DFT results

When SiGe$_7$ in #115 (P = 3 GPa) is calculated with rSCAN, the direction-averaged hole mass m$_h$ (harmonic mean) is 0.104 m_0. We ran LDA on C5H4P2O3Te2 in P-1 and found that its direction-averaged hole mass m$_h$ (harmonic mean) is 1.098 m_0.